{"compound": "ZrPd₆In", "space_group": "P4/mmm", "system": "Sc at the Zr position, 1 in 4", "method": "MACE-MPA-0 (machine-learned potential)", "substitutional energy [eV]": 0.00}